First-principles data

wet-etch reaction in which aqueous F⁻ breaks the Si-Si bond of silicon modeled as a SiF3-SiH2OH cluster, microsolvated by 3 extra waters, 1 mol/L etchant, associative route by ωB97M-V/SMD//B3LYP-D4 (remark: this method missed its lab check) => E_elec(RC) rel. to isolated reactants -59.6 kJ/mol, electronic energy of the first transition state (Si-F bond formation) relative to the separated reactants -54.7 kJ/mol, ΔE_elec of the first intermediate (adduct) vs. separated reactants -108.3 kJ/mol, electronic energy of the second transition state relative to the separated reactants (Si-O forms, Si-Si breaks and H transfer) -33.5 kJ/mol, INT2 electronic energy relative to infinitely separated reactants (bond broken, new substituent on the central atom) -57.6 kJ/mol, ΔE_elec of the third TS (4 H transfers) relative to the isolated reactants -30.6 kJ/mol
Mg lattice diffusion in face-centred cubic Ir by PBEsol (remark: the same calculation in r2SCAN missed its lab check) => total activation energy for diffusion 4.59 eV
hydroxylated anatase TiO2(001), with 4.7 terminal OH per nm², C atom (bonded to 2 H and 2 C; one of 2 alike) of intact adsorbed BuPO3H2, coverage 0.78 per nm² by r²SCAN on r²SCAN+rVV10 geometries (remark: the real surface's full reconstruction is left out) => ground-state QTAIM charge of C 0.08 e, Bader charge on C in the core-hole state, including the charge of the hole -1.07 e, Bader electrons gained by the adsorbate upon core-hole creation (overestimates the charge transfer) 0.08, initial-state ΔBE(C 1s) range across like atoms (max − min) 0.21 eV
beta-N4Si3, titanium–carbon defect pair (TiSi–CSi), net spin moment: 0 μB for charge -2, 1 μB for charge -3, metastable defect configuration for charge -2 by r2SCAN (remark: it has rearranged away from the named sites; such values missed their lab check) => luminescence band width at 0 K for capture of a hole by the defect with charge -3 0.53 eV
α-Al2O3 [R-3c, No. 167], nitrogen–gallium defect pair (NO–GaAl), C1 geometry, q = +4 by RPBE at r²SCAN's lattice => average N–O bond length over 2 bonds to the defect N 1.398 angstrom
amorphous In-Zn oxide (In:Zn = 2:1), O atom (bonded to 2 In and 1 Zn; to 2 In and 2 Zn without the defect; 2.95 Å from the defect) at an O vacancy holding two H (charge +2; as one H on metal and a hydroxyl; the missing O was bonded to 3 In and 1 Zn; nearest metals In at 2.1 Å, In at 2.1 Å, In at 2.6 Å, Zn at 2.9 Å and In at 3.2 Å) by r2SCAN (remark: such values missed their lab check; a learned potential made the glass) => ¹⁷O NMR quadrupolar coupling parameter C_Q 5.69 MHz, asymmetry parameter η of the electric field gradient tensor 0.79
clean (110) surface of molybdenum, band of the antisymmetric stretch of H bonded to Mo and Si (mixed with the symmetric stretch of H bonded to Mo and Si; 2 modes per cell) at the reacting site before the step Cl* + SiH3* → SiH3Cl (earlier: SiH3Cl dissociates at its bond to Cl), slab model with a cell area of 1.1 nm² by PBEsol (remark: such values missed their lab check in r2SCAN+rVV10) => harmonic vibrational frequency (intensity-weighted average) 934 1/cm
alpha-GaN, tin–manganese defect pair (SnGa–MnGa), charge +1, spin 2, about C1 symmetry, nucleus: Ga with 4 N at 1.94 to 1.95 Å, 3.12 Å from the atom with the most spin, mean of 2 alike by HSE06 (remark: the isotropic part lacks core polarization) => ⁶⁹Ga principal hyperfine coupling constant (smallest in magnitude) 12.5 MHz, middle principal value of A(⁶⁹Ga) by magnitude 13.4 MHz, largest-magnitude principal value of the ⁶⁹Ga hyperfine tensor 15.8 MHz
cubic CNb [Fm-3m, No. 225], iridium replacing niobium (IrNb), chemical potentials bounded by the elemental phases or spontaneous vacancy formation, competing compounds not considered by r2SCAN (remark: not checked against measurements) => Ir impurity formation energy in the Nb-rich limit, referenced to bulk Ir 2.81 eV, Ir impurity formation energy in the C-rich limit, referenced to bulk Ir 2.75 eV
hexagonal AlN [P63mc, No. 186], As replacing N at a mixed edge–screw threading dislocation with an a+c Burgers vector, 1/3⟨11-23⟩ dislocation on (1-100), line parallel to [0001], energetically preferred core among those found, defect–defect distance along the line 10.0 Å by HSE06 on r²SCAN geometries (remark: not checked against measurements) => equilibrium charge state q at the dislocation core for EF = E_VBM + Eg/2 0.00 e, most stable charge state in the bulk with the Fermi level at mid-gap 0.00 e, charge transition level ε(+2/+1) at the dislocation core, relative to the bulk VBM 2.59 eV, charge transition level ε(+1/0) at the dislocation core, relative to the bulk VBM 2.60 eV, charge transition level ε(0/-1) at the dislocation core, relative to the bulk VBM 3.15 eV, charge transition level ε(-1/-2) at the dislocation core, relative to the bulk VBM 3.39 eV
non-crystalline In–Ga–Zn oxide with [In]:[Ga]:[Zn] = 3:1:1, O atom (bonded to 3 In; 2.37 Å from the defect) at an O vacancy (charge +2; the missing O was bonded to 1 In, 1 Ga and 1 Zn; nearest metals In at 2.1 Å, Ga at 2.1 Å, Zn at 2.4 Å, In at 3.2 Å and Ga at 3.3 Å) by r2SCAN (remark: not checked against measurements; a learned potential made the glass; without the cell's charged background, about 0.2 eV higher per unit of positive charge; with the core hole its sign may differ) => initial-state O 1s core-level shift (CLS) from the mean O binding energy in the defect-free film 0.23 eV, ΔEB(O 1s, initial state) with respect to the same site in the defect-free cell 0.38 eV
ordered Hf0.5Zr0.5O2 [Pc, No. 7], lanthanum–fluorine defect pair (LaZr–FO), polar orthorhombic phase, Hf and Zr in alternate (001) planes, charge +1, spin 1/2, on the O site with 2 Hf and 1 Zr at a mean 2.11 Å, about C1 symmetry, nucleus: Hf with 7 O at 2.02 to 2.27 Å, 4.02 Å from the atom with the most spin by HSE06 (remark: a lower, rearranged state exists; the isotropic part lacks core polarization) => ¹⁷⁷Hf principal hyperfine coupling constant (smallest in magnitude) 9.64 MHz, ¹⁷⁷Hf principal hyperfine coupling constant (middle by magnitude) 9.86 MHz, ¹⁷⁷Hf HFC principal value Aii (greatest in magnitude) 25.0 MHz